First-principles data

Formula & System & Method & Remark & Log10 of the forward rate constant in s⁻¹ (200 °C) & Log10 of the forward rate constant in s⁻¹ (300 °C) & Log10 of the forward rate constant in s⁻¹ (400 °C) & Log10 of the backward rate constant in s⁻¹ (300 °C, per site at unit coverages) & Log10 of the reaction probability per collision from the gas (300 °C) \\
\hline
reaction Ru(Me-amd)2(CO)2* → Ru(Me-amd)(CO)2* + Me-amd* on Ru(10-11) & Me-amd: N,N'-dimethylacetamidinate & harmonic transition-state theory on rev-vdW-DF2 & this method missed its lab check on barriers; a lower path, on which other bonds change too, may exist & 11.0 & 11.4 & 11.7 & 0.1 & 0.0 \\